DFT results

Crystal; Space group; Case; Method; Result
Nb6Ga2C; I4/mmm; -; BLYP; DOS near E_F (about ±0.2 eV) 0.668 states/eV per atom
Hf2Ir3Ni3; Pmmm; -; DFT (LDA); DOS near E_F (about ±0.2 eV) 0.869 states/eV per atom
Fe2Pt5Ni3; C2/m; -; DFT-r2SCAN; "DOS near E_F (about ±0.2 eV) 0.728 states/eV per atom; near-E_F spin polarization -54.04 %; maximum local spin moment 3.243 μ_B"
TiNb3P4; Pmm2; -; DFT (LDA); DOS near E_F (about ±0.2 eV) 0.515 states/eV per atom
HfTiRhAu3; P4mm; -; r2SCAN-L; DOS near E_F (about ±0.2 eV) 0.733 states/eV per atom
MgCoGe; P4/nmm; -; DFT-r2SCAN; "DOS near E_F (about ±0.2 eV) 0.480 states/eV per atom; Hill shear modulus 58.38 GPa; Young's modulus (Voigt–Reuss–Hill average) 147.5 GPa; elastic constant C11 194.7 GPa; elastic constant C12 64.50 GPa; elastic constant C13 61.28 GPa"
Au2Ga2S3Se; R3m; constrained to the In2Ga2S3Se lattice; r2SCAN+D3(BJ); DOS near E_F (about ±0.2 eV) 0.252 states/eV per atom
LaPtGaN; P4/nmm; -; SCAN; DOS near E_F (about ±0.2 eV) 0.295 states/eV per atom